Relaxed structures from a DFT study of Cl on O's site next to Ta on Zr's site in ZrO2 (P21/c); on the O site with 3 Zr at a mean 2.09 Å

They can include metastable forms, forms that only their symmetry keeps from distorting, and reference structures, such as a clean host or a free molecule. Many lattices were held, and may come from another functional. Learned potentials proposed many of the starting structures, and made any amorphous part.

A supercell with the defect (1 Cl, 95 O, 1 Ta and 47 Zr atoms, charge +1, net moment 1 μB), relaxed in HSE06:
144
Lattice="-4.2917 -10.4497 -5.2508 4.2917 -10.4497 5.2508 -11.1685 5.2249 5.2802" pbc="T T T"
Zr -3.393 -10.238 -3.723
O -4.961 -9.084 -2.708
O -4.577 -11.832 -2.499
O -4.507 -6.567 -2.499
O -7.867 -9.586 -1.923
O -2.605 -14.812 -1.812
O -2.649 -9.582 -1.822
O -2.654 -4.414 -1.808
Zr -6.056 -5.422 -1.516
Zr -6.025 -10.609 -1.439
Zr -3.796 -13.293 -1.103
Zr -8.985 -8.028 -1.067
Zr -3.807 -8.039 -1.097
O -7.242 -12.126 -0.865
O -2.089 -17.432 -0.808
O -2.1 -12.177 -0.796
O -12.378 -6.961 -0.793
O -7.25 -6.953 -0.803
O -2.078 -6.982 -0.809
O -0.172 -4.028 -0.155
O -0.23 -19.654 -0.108
O -5.382 -14.373 -0.141
O -0.227 -14.412 -0.115
O -10.535 -9.185 -0.077
O -5.396 -9.167 -0.103
O -0.234 -9.195 -0.112
O -10.532 -3.956 -0.106
O -5.347 -3.925 -0.105
O -4.928 -11.685 0.133
O -10.073 -6.496 0.145
O -4.93 -6.478 0.132
O -3.065 -13.928 0.805
O -8.189 -8.742 0.78
O -3.067 -8.714 0.81
O -13.36 -3.526 0.825
O -8.207 -3.496 0.817
O -3.02 -3.452 0.819
Zr -1.163 -2.649 0.988
Zr -1.387 -18.059 1.116
Zr -6.485 -12.835 1.099
Zr -1.336 -12.841 1.107
Zr -11.648 -7.625 1.134
Zr -6.495 -7.595 1.116
Zr -1.334 -7.63 1.109
Zr -11.641 -2.406 1.109
Zr -6.496 -2.367 1.107
Cl -2.372 -0.544 1.31
Zr 0.899 -15.469 1.523
Zr -4.246 -15.438 1.531
Zr -9.4 -10.23 1.546
Zr 0.91 -10.239 1.54
Zr 0.98 -5.079 1.529
Zr -9.4 -4.997 1.549
Zr -4.244 -4.987 1.541
Zr -4.24 -10.218 1.56
Ta -4.534 0.402 1.552
O -2.505 -16.5 1.822
O -7.673 -11.333 1.824
O -2.525 -11.333 1.837
O -7.687 -6.111 1.845
O -2.52 -6.096 1.815
O -7.687 -0.883 1.847
O -12.855 -6.129 1.857
O -5.813 -14.311 2.504
O -0.651 -14.326 2.51
O -10.968 -9.114 2.539
O -5.813 -9.084 2.516
O -0.663 -9.115 2.526
O -0.602 -3.953 2.483
O -10.974 -3.896 2.529
O -5.803 -3.836 2.522
O -5.984 1.395 2.576
O -0.195 -6.59 2.748
O -5.347 -1.263 2.739
O -5.353 -16.993 2.756
O -10.49 -11.805 2.775
O -5.355 -11.784 2.759
O -0.195 -11.805 2.766
O -10.519 -6.575 2.774
O -5.354 -6.538 2.754
O -10.511 -1.367 2.757
O -8.635 -14.773 3.433
O -3.489 -14.78 3.439
O -8.637 -9.556 3.434
O -3.495 -9.557 3.446
O -8.641 -4.34 3.449
O -3.473 -4.311 3.418
O 1.643 -9.617 3.493
O -8.665 0.856 3.453
Zr -6.92 -15.878 3.741
Zr -6.929 -10.674 3.739
Zr -1.777 -10.67 3.727
Zr -6.926 -5.443 3.748
Zr -1.77 -5.445 3.723
Zr -12.071 -0.268 3.712
Zr -12.047 -10.679 3.771
Zr -12.08 -5.449 3.754
Zr -6.949 -0.229 3.773
Zr 0.52 -13.295 4.124
Zr -4.673 -2.806 4.149
Zr -9.786 2.399 4.135
Zr -9.838 -13.295 4.187
Zr -4.675 -13.275 4.164
Zr -9.829 -8.058 4.182
Zr -4.694 -8.048 4.166
Zr 0.478 -8.05 4.167
Zr -9.838 -2.848 4.186
O 2.337 -12.379 4.276
O -8.12 -12.175 4.475
O -2.955 -12.182 4.457
O -8.112 -6.952 4.468
O -2.984 -6.922 4.455
O -8.126 -1.736 4.49
O -6.254 -9.181 5.137
O -6.241 -3.948 5.146
O -1.179 -9.153 5.157
O -10.956 -11.731 5.41
O -5.788 -11.718 5.384
O -0.669 -11.59 5.412
O -10.943 -6.497 5.41
O -5.792 -6.484 5.382
O -0.661 -6.451 5.363
O -10.933 -1.3 5.4
O -5.786 -1.275 5.386
O -10.889 3.906 5.386
O -3.91 -3.476 6.03
O -9.077 -8.723 6.09
O -3.944 -8.697 6.071
O 1.06 -8.548 6.13
O -9.08 -3.498 6.1
O -9.072 1.716 6.076
Zr -7.356 -7.616 6.373
Zr -2.23 -7.554 6.354
Zr -7.336 -2.421 6.374
Zr -5.111 -10.225 6.781
Zr -5.114 -4.988 6.785
O -8.548 -11.357 7.091
O -8.52 -6.076 7.076
O -3.394 -6.071 7.088
O -8.505 -0.909 7.119
O -6.677 -9.113 7.764
O -6.679 -3.894 7.787
O -6.192 -6.568 7.999
Zr -7.779 -5.478 9.002
